We ran r²SCAN on HSE06 geometries on interstitial C next to substitutional S in silicon (charge +1, spin 1/2, about Cs symmetry, nucleus: Si with 4 Si at 2.35 to 2.36 Å, 3.37 Å from the atom with the most spin, mean of 2 alike) (remark: the isotropic part lacks core polarization) and found that its Fermi-contact hyperfine coupling a for silicon-29 is -19.5 MHz and its ²⁹Si anisotropic HFCC A_aniso (A∥ = A_iso + 2A_aniso) is -4.68 MHz.